First-principles data

Sr₂(CN₂)Cl₂ (C2/m), missing N atom (v_N) / r²SCAN with HSE06 band edges / transition level above valence band (+1/0): 4.09 eV / transition level below conduction band (+1/0): 1.37 eV / transition level above valence band (0/-1): 4.74 eV / transition level below conduction band (0/-1): 0.72 eV / transition level above valence band (-1/-2): 5.36 eV / transition level below conduction band (-1/-2): 0.10 eV
Lu₂ZrO₅ (Cmcm), F atom occupying an O lattice site (F_O), 8f (0, 0.05, 0.62) / r²SCAN with HSE06 band edges / unpaired electrons (charge +1): 0.00 / unpaired electrons (charge 0): 1 / unpaired electrons (charge -1): 0.00
Al4SiO8 (C2/m), Mg on Al's site, site 4i at 0.24 0 0.64 / HSE06 (remark: further charges may be stable) / transition level above valence band (0/-1): 0.77 eV / transition level below conduction band (0/-1): 5.86 eV
calcium pyrotantalate (C2/m), missing O atom (v_O), Wyck. 4i, x/a = 0.43, y/b = 0, z/c = 0.71 / HSE06 / transition level above valence band (-1/-2): 6.23 eV / transition level below conduction band (-1/-2): 0.02 eV
Mn3Co (I4/mmm), (101) surface, ending in Mn over Mn, Mn and Co and, on the other side, ending in Mn over Mn and Co / r²SCAN / mean surface energy: 2.20 J/m² / mean tensile surface stress averaged over directions: 1.7 N/m
SrRu₂P₂(103) (I4/mmm), Ru termination above P / r²SCAN / outer atoms move out from slab middle (Ru): -0.14 Å
ZrTiN₂(101̄4) (R3̄m), ZrTiN₂ termination above ZrTiN₂ / r²SCAN / surface energy: 1.50 J/m2
Cr₈P₅(031) (Amm2), P termination above Cr₂P₂ / r²SCAN / work function: 4.85 eV
CuGa₃As₂Se₂ (P4̄m2), As-on-Se antisite (As_Se), at the defect's most favorable μ limit / r²SCAN with HSE06 band edges (remark: further charges may be stable) / formation energy with Fermi level at valence band top (charge -1): 1.02 eV
Au₃ScO₆ (P1̄), N atom occupying an O lattice site (N_O), 2i, frac. coords. 0.32 0.65 0.67, atomic μ fixed by the host's decomposition phases / r²SCAN with HSE06 band edges / formation energy with Fermi level in mid gap: 3.87 eV
Sr₆Ge₅N₂(001) (Pmmn), 2 Sr termination above Ge / r²SCAN / outer atoms move out from slab middle (Sr): -0.26 Å
beta-gallium sesquioxide (C2/m), Ca atom occupying a Ga lattice site adjacent to a Zn atom occupying a Ga lattice site (Ca_Ga–Zn_Ga) / HSE06 / binding energy (positive if they attract) (Ca_Ga(0) + Zn_Ga(0) → Ca_Ga–Zn_Ga(0)): 0.39 eV / binding energy (positive if they attract) (Ca_Ga(-1) + Zn_Ga(0) → Ca_Ga–Zn_Ga(-1)): 0.17 eV / binding energy (positive if they attract) (Ca_Ga(-1) + Zn_Ga(-1) → Ca_Ga–Zn_Ga(-2)): -0.40 eV